Simulation summary

Q: What does r2SCAN+rVV10 give for Mo(2 ML)/W(110) (pseudomorphic) (remark: the added element's arrangement is assumed)?
A: The εd − EF of surface-layer Mo is -0.21 eV.

Q: What does r2SCAN+rVV10 give for Mo(110) with Ga in a quarter of its top layer (remark: the added element's arrangement is assumed)?
A: The εd − EF of surface-layer Mo is -0.10 eV.

Task: estimate the GGA-PBEsol result for the rhodium (111) surface with a quarter of its top-layer atoms replaced by molybdenum (remark: the added element's arrangement is assumed).
Answer: εd − EF of surface-layer Mo -0.64 eV and εd − EF of surface-layer Rh -1.93 eV